Calculated properties

compound & symmetry & theory & mean density of states in a window of roughly ±0.4 eV centred on E$_F$ [states/eV per atom] \\
\hline
tetragonal CaAu$_4$Ag$_2$ & #139 & DFT (r2SCAN) & 0.317 \\